Simulation summary

CrTi2S6 (C2/m) / r²SCAN+rVV10 / magnetic moment: 0.26 μB per atom
C8H16CuN8Ni (P-1) / r²SCAN+rVV10 / magnetic moment: 0.03 μB per atom
americium zirconium oxide AmZr7O16 (P1) / r²SCAN / magnetic moment: 0.21 μB per atom
lanthanum zirconium oxide LaZr9O20 (P1) / r²SCAN / magnetic moment: 0.03 μB per atom